First-principles data

When LaIrSbO6 (P312) is calculated with MACE-MPA-0 (machine-learned potential), the lowest q = 0 optical phonon frequency ν_opt (minus sign if imaginary) is 106.3 1/cm. When Ca2GaTe4 (P21/m) is calculated with PET-OMAD-S (machine-learned potential), the lowest q = 0 optical phonon frequency ν_opt (minus sign if imaginary) is 20.52 1/cm. We ran DFT (PBEsol) on HfSnMo2O10 (P-1) and found that its lowest q = 0 optical phonon frequency ν_opt (minus sign if imaginary) is 50.86 1/cm, its one-third of the trace of the high-frequency dielectric tensor is 3.725 and its direction-averaged n(0) is 1.930. We ran EAM (force field) on TiCo6Al6 (Immm) and found that its lowest q = 0 optical phonon frequency ν_opt (minus sign if imaginary) is -75.54 1/cm.